crystal; symmetry; theory; result
Tl3Y2AcTe6; C2/m; r²SCAN+rVV10; volume per atom 36.0 Å³/atom
TlBa2FeO5; Cmc21; DFT (r2SCAN); "T_MF 497 K; Curie–Weiss temperature -482 K; magnon band width 54 meV; maximum magnon velocity 29 km/s; lowest spin-wave speed c_min 0.66 km/s"
APP-II (NH4PO3); -; r²SCAN+rVV10; valence-band separation E_v1 − E_v2 0.00 eV
Mn2PtCu; I-4m2; DFT (r2SCAN); bandgap calculated with spin–orbit coupling (SOC) 0.00 eV